Simulation summary

Task: estimate the r2SCAN+rVV10 result for Ge₀.₂₉Sb₀.₃₄Te₀.₃₇ glass (remark: a learned potential made the glass; this method failed its lab check; its conductivities tend to be low).
Answer: Allen-Feldman thermal conductivity at 600 K 0.159 W/m-K

Task: estimate the r2SCAN+rVV10 result for Ge₀.₂₃Sb₀.₀₆Se₀.₄₇S₀.₂₄ glass (remark: a learned potential made the glass; this method failed its lab check; its conductivities tend to be low).
Answer: Allen-Feldman thermal conductivity at 100 K 0.115 W/m-K, Allen-Feldman thermal conductivity at 150 K 0.123 W/m-K, Allen-Feldman thermal conductivity at 200 K 0.127 W/m-K, Allen-Feldman thermal conductivity at 250 K 0.129 W/m-K, Allen-Feldman thermal conductivity at 400 K 0.131 W/m-K and Allen-Feldman thermal conductivity at 500 K 0.132 W/m-K

Task: estimate the r2SCAN+rVV10 result for Sn₀.₆₄In₀.₃₆Ox glass (remark: a learned potential made the glass; this method failed its lab check; its conductivities tend to be low).
Answer: Allen-Feldman thermal conductivity at 600 K 0.893 W/m-K

Q: What does r2SCAN+rVV10 give for B-N-H glass (23 at.% N and 22 at.% H, balance B, 2.413 g/cc) (remark: a learned potential made the glass; this method failed its lab check; its conductivities tend to be low)?
A: The Allen-Feldman thermal conductivity at 600 K is 2.28 W/m-K.

Task: estimate the r2SCAN+rVV10 result for Ga₀.₅Si₀.₃W₀.₂O₁.₉₅ glass (remark: a learned potential made the glass; this method failed its lab check; its conductivities tend to be low).
Answer: Allen-Feldman thermal conductivity at 600 K 0.638 W/m-K

Task: estimate the r2SCAN+rVV10 result for Hf₀.₅₅Ta₀.₂₇Si₀.₁₈O₂.₁₄ glass (remark: a learned potential made the glass; this method failed its lab check; its conductivities tend to be low).
Answer: Allen-Feldman thermal conductivity at 100 K 0.344 W/m-K, Allen-Feldman thermal conductivity at 150 K 0.464 W/m-K, Allen-Feldman thermal conductivity at 200 K 0.554 W/m-K, Allen-Feldman thermal conductivity at 250 K 0.622 W/m-K, Allen-Feldman thermal conductivity at 400 K 0.740 W/m-K and Allen-Feldman thermal conductivity at 500 K 0.780 W/m-K

Task: estimate the r2SCAN+rVV10 result for As₀.₀₇Se₀.₆S₀.₃₃ glass (remark: a learned potential made the glass; this method failed its lab check; its conductivities tend to be low).
Answer: Allen-Feldman thermal conductivity at 600 K 0.122 W/m-K

Task: estimate the r2SCAN+rVV10 result for La₀.₆₇Hf₀.₂₅Ta₀.₀₈O₁.₇ glass (remark: a learned potential made the glass; this method failed its lab check; its conductivities tend to be low).
Answer: Allen-Feldman thermal conductivity at 600 K 0.840 W/m-K

Task: estimate the r2SCAN+rVV10 result for Hf₀.₉Ba₀.₁O₁.₉ glass (remark: a learned potential made the glass; this method failed its lab check; its conductivities tend to be low).
Answer: Allen-Feldman thermal conductivity at 600 K 0.900 W/m-K

Task: estimate the r2SCAN+rVV10 result for Sn₀.₄₇Ga₀.₂₅Zn₀.₂₃In₀.₀₅O₁.₆₂ glass (remark: a learned potential made the glass; this method failed its lab check; its conductivities tend to be low).
Answer: Allen-Feldman thermal conductivity at 100 K 0.456 W/m-K, Allen-Feldman thermal conductivity at 150 K 0.604 W/m-K, Allen-Feldman thermal conductivity at 200 K 0.707 W/m-K, Allen-Feldman thermal conductivity at 250 K 0.778 W/m-K, Allen-Feldman thermal conductivity at 400 K 0.889 W/m-K and Allen-Feldman thermal conductivity at 500 K 0.923 W/m-K

Q: What does r2SCAN+rVV10 give for Ta₀.₃₈Nb₀.₃Zr₀.₂₂Y₀.₁O₂.₂₉ glass (remark: a learned potential made the glass; this method failed its lab check; its conductivities tend to be low)?
A: The Allen-Feldman thermal conductivity at 600 K is 0.886 W/m-K.

Q: What does r2SCAN+rVV10 give for Ti₀.₂₂Te₀.₇₈O₂ glass (remark: a learned potential made the glass; this method failed its lab check; its conductivities tend to be low)?
A: The Allen-Feldman thermal conductivity at 600 K is 0.703 W/m-K.

Q: What does r2SCAN+rVV10 give for amorphous Ge46As18Se36 (remark: a learned potential made the glass; this method failed its lab check; its conductivities tend to be low)?
A: The Allen-Feldman thermal conductivity at 100 K is 0.178 W/m-K, the Allen-Feldman thermal conductivity at 150 K is 0.192 W/m-K, the Allen-Feldman thermal conductivity at 200 K is 0.198 W/m-K, the Allen-Feldman thermal conductivity at 250 K is 0.201 W/m-K, the Allen-Feldman thermal conductivity at 400 K is 0.204 W/m-K and the Allen-Feldman thermal conductivity at 500 K is 0.205 W/m-K.

Q: What does r2SCAN+rVV10 give for amorphous Si35In12Te53 (remark: a learned potential made the glass; this method failed its lab check; its conductivities tend to be low)?
A: The Allen-Feldman thermal conductivity at 600 K is 0.126 W/m-K.

Q: What does r2SCAN+rVV10 give for amorphous Si95Ge5 oxide (remark: a learned potential made the glass; the cells have voids; this method failed its lab check; its conductivities tend to be low)?
A: The Allen-Feldman thermal conductivity at 100 K is 0.467 W/m-K, the Allen-Feldman thermal conductivity at 150 K is 0.641 W/m-K, the Allen-Feldman thermal conductivity at 200 K is 0.760 W/m-K, the Allen-Feldman thermal conductivity at 250 K is 0.846 W/m-K, the Allen-Feldman thermal conductivity at 400 K is 0.999 W/m-K and the Allen-Feldman thermal conductivity at 500 K is 1.06 W/m-K.

Q: What does r2SCAN+rVV10 give for amorphous Hf79Mg16La5 oxide (remark: a learned potential made the glass; this method failed its lab check; its conductivities tend to be low)?
A: The Allen-Feldman thermal conductivity at 100 K is 0.401 W/m-K, the Allen-Feldman thermal conductivity at 150 K is 0.558 W/m-K, the Allen-Feldman thermal conductivity at 200 K is 0.679 W/m-K, the Allen-Feldman thermal conductivity at 250 K is 0.766 W/m-K, the Allen-Feldman thermal conductivity at 400 K is 0.907 W/m-K and the Allen-Feldman thermal conductivity at 500 K is 0.950 W/m-K.

Q: What does r2SCAN+rVV10 give for aluminum hafnium zirconium oxynitride glass (Hf/(Al+Hf+Zr) = 0.13, Zr/(Al+Hf+Zr) = 0.11, N/(N+O) = 0.37) (remark: a learned potential made the glass; this method failed its lab check; its conductivities tend to be low)?
A: The Allen-Feldman thermal conductivity at 600 K is 1.32 W/m-K.

Q: What does r2SCAN+rVV10 give for amorphous (In2O3)0.219(ZnO)0.438(Ga2O3)0.203(Al2O3)0.141 (remark: a learned potential made the glass; this method failed its lab check; its conductivities tend to be low)?
A: The Allen-Feldman thermal conductivity at 100 K is 0.434 W/m-K, the Allen-Feldman thermal conductivity at 150 K is 0.574 W/m-K, the Allen-Feldman thermal conductivity at 200 K is 0.669 W/m-K, the Allen-Feldman thermal conductivity at 250 K is 0.736 W/m-K, the Allen-Feldman thermal conductivity at 400 K is 0.841 W/m-K and the Allen-Feldman thermal conductivity at 500 K is 0.873 W/m-K.

Q: What does r2SCAN+rVV10 give for Ge₀.₃Te₀.₃₄Se₀.₃₆ glass (remark: a learned potential made the glass; this method failed its lab check; its conductivities tend to be low)?
A: The Allen-Feldman thermal conductivity at 600 K is 0.132 W/m-K.

Q: What does r2SCAN+rVV10 give for Ge₀.₀₅Te₀.₆₂Se₀.₃₃ glass (remark: a learned potential made the glass; this method failed its lab check; its conductivities tend to be low)?
A: The Allen-Feldman thermal conductivity at 100 K is 0.128 W/m-K, the Allen-Feldman thermal conductivity at 150 K is 0.133 W/m-K, the Allen-Feldman thermal conductivity at 200 K is 0.134 W/m-K, the Allen-Feldman thermal conductivity at 250 K is 0.135 W/m-K, the Allen-Feldman thermal conductivity at 400 K is 0.136 W/m-K and the Allen-Feldman thermal conductivity at 500 K is 0.136 W/m-K.

Task: estimate the r2SCAN+rVV10 result for Zr₀.₄₄Hf₀.₂₅Ti₀.₂₅Ta₀.₀₆O₂.₀₃ glass (remark: a learned potential made the glass; this method failed its lab check; its conductivities tend to be low).
Answer: Allen-Feldman thermal conductivity at 100 K 0.423 W/m-K, Allen-Feldman thermal conductivity at 150 K 0.611 W/m-K, Allen-Feldman thermal conductivity at 200 K 0.752 W/m-K, Allen-Feldman thermal conductivity at 250 K 0.853 W/m-K, Allen-Feldman thermal conductivity at 400 K 1.02 W/m-K and Allen-Feldman thermal conductivity at 500 K 1.07 W/m-K

Task: estimate the r2SCAN+rVV10 result for La₀.₆₃Ti₀.₃₇O₁.₆₉ glass (remark: a learned potential made the glass; this method failed its lab check; its conductivities tend to be low).
Answer: Allen-Feldman thermal conductivity at 100 K 0.413 W/m-K, Allen-Feldman thermal conductivity at 150 K 0.555 W/m-K, Allen-Feldman thermal conductivity at 200 K 0.655 W/m-K, Allen-Feldman thermal conductivity at 250 K 0.724 W/m-K, Allen-Feldman thermal conductivity at 400 K 0.833 W/m-K and Allen-Feldman thermal conductivity at 500 K 0.866 W/m-K

Task: estimate the r2SCAN+rVV10 result for In₀.₃₆Al₀.₂₆Ga₀.₂₄Sn₀.₁₄O₁.₅₇ glass (remark: a learned potential made the glass; this method failed its lab check; its conductivities tend to be low).
Answer: Allen-Feldman thermal conductivity at 100 K 0.429 W/m-K, Allen-Feldman thermal conductivity at 150 K 0.583 W/m-K, Allen-Feldman thermal conductivity at 200 K 0.691 W/m-K, Allen-Feldman thermal conductivity at 250 K 0.769 W/m-K, Allen-Feldman thermal conductivity at 400 K 0.894 W/m-K and Allen-Feldman thermal conductivity at 500 K 0.933 W/m-K

Task: estimate the r2SCAN+rVV10 result for Ge₀.₂₂Si₀.₂₄Te₀.₀₆S₀.₄₈ glass (remark: a learned potential made the glass; this method failed its lab check; its conductivities tend to be low).
Answer: Allen-Feldman thermal conductivity at 100 K 0.168 W/m-K, Allen-Feldman thermal conductivity at 150 K 0.188 W/m-K, Allen-Feldman thermal conductivity at 200 K 0.198 W/m-K, Allen-Feldman thermal conductivity at 250 K 0.204 W/m-K, Allen-Feldman thermal conductivity at 400 K 0.212 W/m-K and Allen-Feldman thermal conductivity at 500 K 0.215 W/m-K